We ran LDA (VWN) on Ti2InC MAX phase (-1.5% axial strain in the [0001] direction) and found that its DOS near EF (about ±0.2 eV) is 0.318 states/eV per atom.
When Zr2TaCN [C2] (on the lattice of Zr2VCN) is calculated with r2SCAN-L, the DOS near EF (about ±0.2 eV) is 0.335 states/eV per atom.
We ran DFT-PBEsol on Ga3AlAsSb3 [P3m1] (-1% uniaxial strain along [11-20]) and found that its DOS near EF (about ±0.2 eV) is 0.036 states/eV per atom, its ΔE vs. the undeformed cell is 0.703 meV per atom and its axial stress under uniaxial loading (tensile positive) is -0.842 GPa.
We ran OFR2 on tetragonal MnFe2Pt intermetallic [I4/mmm] (in the unit cell of MnFe2Ni) (remark: doubtful) and found that its DOS near EF (about ±0.2 eV) is 0.875 states/eV per atom, its ⟨vF⟩ is 3.096 10⁵ m/s, its near-EF spin polarization is -8.21 % and its maximum local spin moment is 2.327 μB.
We ran HSE12s on tetragonal strontium nickel arsenide SrNi2As2 [I4/mmm] ((100) plane strained biaxially by +3%, remaining dimensions unchanged) and found that its DOS near EF (about ±0.2 eV) is 0.387 states/eV per atom, its ΔE vs. the undeformed cell is 14.07 meV per atom and its average in-plane stress (σxx + σyy)/2 (tensile > 0) is 3.687 GPa.
We ran r2SCAN+SOC on orthorhombic In4PNSb2 [Amm2] and found that its DOS near EF (about ±0.2 eV) is 0.249 states/eV per atom.
We ran HISS on In3GaP4 [R-3m] and found that its DOS near EF (about ±0.2 eV) is 0.385 states/eV per atom.
We ran DFT-r2SCAN on MgNb2Si2 [P4/mbm] (on the lattice of MgMo2Si2) and found that its DOS near EF (about ±0.2 eV) is 0.608 states/eV per atom.
When tetragonal TaPt6Al intermetallic [P4/mmm] is calculated with TM, the DOS near EF (about ±0.2 eV) is 0.207 states/eV per atom.
When rhombohedral AlB3As4 [R3m] (in the unit cell of AlB3P4) is calculated with DFT-HSE06, the DOS near EF (about ±0.2 eV) is 0.057 states/eV per atom.
We ran DFT-r2SCAN on Mo3Rh2Pt [P3m1] and found that its DOS near EF (about ±0.2 eV) is 1.014 states/eV per atom, its orientationally averaged unscreened plasma frequency is 6.027 eV, its free-carrier plasma energy in the ab plane is 6.931 eV, its c-axis Drude plasma frequency is 3.592 eV, its ⟨ρλ⟩ (orientational average) is 6.675 10⁻¹⁶ Ω m² and its ab-plane ρ × λ is 5.158 10⁻¹⁶ Ω m².
We ran HISS on tetragonal ordered CaIn0.5Ga0.5As [P4mm] (under an applied pressure of 3 GPa) and found that its DOS near EF (about ±0.2 eV) is 0.208 states/eV per atom.
When HfTiIr2Cu2Ga2 [P-4m2] is calculated with DFT (LDA), the DOS near EF (about ±0.2 eV) is 0.695 states/eV per atom.
When cubic MnGa intermetallic [Pm-3m] is calculated with v2-sregTM, the DOS near EF (about ±0.2 eV) is 0.752 states/eV per atom, the ⟨vF⟩ is 4.014 10⁵ m/s, the near-EF spin polarization is -46.07 % and the maximum local spin moment is 3.152 μB.
When hexagonal GaAs (gallium arsenide) [P63/mmc] is calculated with DFT (LDA), the DOS near EF (about ±0.2 eV) is 0.433 states/eV per atom and the ⟨vF⟩ is 8.183 10⁵ m/s.
We ran DFT-HSE06 on tetragonal AlHfPd2 intermetallic [P4/mmm] (in the unit cell of MgHfPd2) and found that its DOS near EF (about ±0.2 eV) is 0.509 states/eV per atom and its ⟨vF⟩ is 6.237 10⁵ m/s.
When tetragonal barium tantalum oxide Ba2TaO4 [I4/mmm] (under an applied pressure of 6 GPa) is calculated with OFR2, the DOS near EF (about ±0.2 eV) is 0.292 states/eV per atom.
We ran AM05 on tetragonal Hf5BN4 [I4/m] (under an applied pressure of 6 GPa) and found that its DOS near EF (about ±0.2 eV) is 0.245 states/eV per atom.
We ran HSE03 on SrMgAg2Zn2 [P-3m1] and found that its DOS near EF (about ±0.2 eV) is 0.367 states/eV per atom.
We ran r2SCAN+SOC on tetragonal ZnSiBi2 [I-42d] and found that its DOS near EF (about ±0.2 eV) is 0.067 states/eV per atom.
We ran vdW-DF-C09 on monoclinic AgBrCl [P21/m] (+1% axial strain in the [010] direction) and found that its DOS near EF (about ±0.2 eV) is 0.803 states/eV per atom, its ΔE vs. the undeformed cell is 0.432 meV per atom and its axial stress under uniaxial loading (tensile positive) is 0.358 GPa.
We ran DFT-HSE06 on rhombohedral CaZrBi2 intermetallic [R-3m] (+1.2% axial strain in the [1-100] direction) and found that its DOS near EF (about ±0.2 eV) is 0.181 states/eV per atom, its ⟨vF⟩ is 6.340 10⁵ m/s, its ΔE vs. the undeformed cell is 0.712 meV per atom and its axial stress under uniaxial loading (tensile positive) is 0.685 GPa.
When orthorhombic CoCuAg8 intermetallic [Cmmm] is calculated with DFT-r2SCAN (remark: not the ground state), the DOS near EF (about ±0.2 eV) is 0.268 states/eV per atom, the near-EF spin polarization is -3.45 % and the maximum local spin moment is 2.016 μB.
When tetragonal Zr2CN [I41/amd] is calculated with DFT-PBEsol, the DOS near EF (about ±0.2 eV) is 0.239 states/eV per atom.